First-principles data

Compound  Space group  System  Theory  Remark  Result
Lu5Ir4Si10  P4/mbm, no. 127  193Ir Mössbauer spectrum  r²SCAN  -  quadrupole splitting (Ir) -1.39 mm/s; field gradient Vzz (Ir) -8.75 ×10²¹ V/m²; field gradient's asymmetry (Ir) 0.44
Pd5Au2Al  I4/mmm, no. 139  -  r²SCAN  -  field gradient Vzz (Au) 2.26 ×10²¹ V/m²; field gradient's asymmetry (Au) 0.00; quadrupole coupling size (Au) 29.9 MHz; highest NQR line (Au) 14.9 MHz
Mg3Cr2Al18  Fd-3m, no. 227  -  r²SCAN  -  Curie temperature 252 K; mean field temperature 320 K; Curie Weiss temperature 320 K; magnon bandwidth 183 meV
HfVFe  Imma, no. 74  -  r²SCAN with spin–orbit coupling  -  orbital moments (spins along a, V) -0.057 μB; orbital moments (spins along a, Fe) 0.038 μB; orbital moments (spins along c, Hf) -0.012 μB; orbital moments (spins along c, V) -0.040 μB; orbital moments (spins along c, Fe) 0.046 μB
LaIrCu4  Cmmm  -  r²SCAN  -  width of hyperbolic range 0.00 eV
Na2MnSn2S6  C2/m, no. 12  -  r²SCAN with spin–orbit coupling  -  orbital moments (spins along [0.76 1 0.14], Mn) 0.005 μB; orbital moments (spins along [1 −0.26 −0.84], Mn) 0.004 μB
Zn2BeO3  Imm2, no. 44  substitutional vanadium impurity at the Zn site  r²SCAN with HSE06 band edges  further charges may be stable  transition level above valence band (+3/+2) 1.21 eV
Cu2HgGeTe2S2  Fmm2, no. 42  -  HSE06 with spin–orbit coupling  -  undoped conductivity over relaxation time (c, 300 K) 0.00027 ×10¹⁸ per Ω m s; undoped conductivity over relaxation time (c, 600 K) 0.043 ×10¹⁸ per Ω m s; undoped conductivity over relaxation time (c, 900 K) 0.34 ×10¹⁸ per Ω m s
Sr6GaAl  I4/mmm  -  r²SCAN  -  states at the Fermi level per eV per atom of its element (Sr 4d) 0.28; states at the Fermi level per eV per atom of its element (Ga 4s) 0.033; states at the Fermi level per eV per atom of its element (Ga 4p) 0.41; states at the Fermi level per eV per atom of its element (Al 3p) 0.50
CuAuAl2O4  P-6m2  -  GW (G₀W₀@r²SCAN)  -  calculated band gap 2.39 eV
LiBaPuS3  P2_1/m, no. 11  -  r²SCAN+rVV10 shifted to the HSE06 gap  -  refractive index at 589 nm (at 34° from a) 2.35; refractive index at 589 nm (at 48° from c) 2.69; refractive index at 589 nm (along b) 2.84
orthorhombic tungsten trioxide  Pbcn, no. 60  Nd_W, in the growth that favours it most  r²SCAN with HSE06 band edges  further charges may be stable  formation energy with Fermi level at valence band top (charge -1) 7.51 eV; formation energy with Fermi level at valence band top (charge -2) 9.22 eV; formation energy with Fermi level at valence band top (charge -3) 10.46 eV